Computed values

Ge2STe (Pmc2_1), two-dimensional crystal, layer count 2
functional: optB88-vdW
calculated minimum vertical band gap: 0.914 eV

Sr2IrIn2 intermetallic (C2/m)
functional: HSE12s
density of electronic states g(E) within roughly 0.4 eV on either side of the Fermi level: 0.537 states/eV per atom

ZrIrIn5 intermetallic (P4/mmm), Va_In^0 (12-fold site), calculated in a cell of 28 atoms
functional: DFT-LDA
density of electronic states g(E) within roughly 0.4 eV on either side of the Fermi level: 0.415 states/eV per atom

ScMn3Ni8 intermetallic (P3m1), Co_Ni (site 1 of 4), 1 in every 24 substituted
functional: DFT (PBEsol)
density of electronic states g(E) within roughly 0.4 eV on either side of the Fermi level: 0.901 states/eV per atom
spin polarisation near the Fermi level: -34.75 %
total spin moment ms of the cell: 44.21 Bohr magnetons
largest local spin magnetic moment μ_spin: 3.622 Bohr magnetons

L12-ordered CoPt3, Zr_Pt, 1 in every 24 substituted
functional: r2SCAN meta-GGA
substitution energy E_sub: -2.28 eV

RuAl2 intermetallic (I4/mmm), Sb_Ru, 1 in every 9 substituted
functional: r2SCAN meta-GGA
remark: doubtful: the moment doesn't fit the electron count, so bands are partly filled on this k-mesh
total spin moment ms of the cell: 2.63 Bohr magnetons
largest local spin magnetic moment μ_spin: 0.478 Bohr magnetons

gadolinium thallium telluride (GdTlTe2) (R-3m)
functional: mBEEF
largest local spin magnetic moment μ_spin: 6.857 Bohr magnetons

rocksalt yttrium nitride (Fm-3m)
functional: r2SCAN meta-GGA
calculated E_gap: 0.58 eV
experiment: band gap = 1.5 eV

Tl3CoCl5 (I4/mcm), Rb substituting for Tl (8-fold site), 1 in 12
functional: BEEF-vdW
total spin moment ms of the cell: 12 Bohr magnetons
largest local spin magnetic moment μ_spin: 2.436 Bohr magnetons

(100) Rb5H3Cl2 surface (C2/m), 6.2-Å-thick slab
functional: r²SCAN+D3(BJ)-ATM+SOC
electron affinity (EA): 0.94 eV

scandium hafnium boride (ScHf2B6) (P-31m)
functional: r2SCAN meta-GGA
cell parameter a: 5.434 angstrom
cell length c: 3.488 angstrom

palladium boride (Pd2B) (Pnnm), Ag_Pd, 1 in every 16 substituted
functional: HISS
density of electronic states g(E) within roughly 0.4 eV on either side of the Fermi level: 0.201 states/eV per atom

Co7Ag3 intermetallic (Amm2)
functional: PET-OMat-S (machine-learned potential)
compression modulus: 124 GPa

TiNi7 intermetallic (P-6m2), Va_Ni^0 (site 1 of 3), calculated in a cell of 24 atoms
functional: PBEsol+DMFT
long-time d-shell moment in the paramagnet (maximum over sites): 0.260 Bohr magnetons
largest instantaneous d-shell magnetic moment: 1.622 Bohr magnetons

calcium bismuth sulfide (CaBi2S4), Va_S^0 (6-fold site) in a sheet, calculated in a cell of 28 atoms
functional: HSE06 hybrid DFT
calculated widest band gap in the vicinity of the Fermi level: 0.934 eV
calculated gap between the highest occupied and lowest unoccupied levels: 0.265 eV

Pd5AuIn4 intermetallic (P4/mmm), Va_Au^0, calculated in a cell of 40 atoms
functional: r²SCAN+D3(BJ)+SOC
density of electronic states g(E) within roughly 0.4 eV on either side of the Fermi level: 0.318 states/eV per atom